DFT results

DFT-PBE run on C1 N2 Zr3(010) surface [Immm, no. 71], t_film = 9.2 Å finished: work function φ = 2.4 eV
DFT (LDA) run on Si4 Ti1 W1(110) surface [F222, no. 22], t_film = 6.0 Å finished: surface formation energy = 2.8 J m-2